CaLaTi2O6 (R32) was studied in SevenNet-l3i5 (machine-learned potential), where its formation energy from the elements equals -3.21 eV per atom.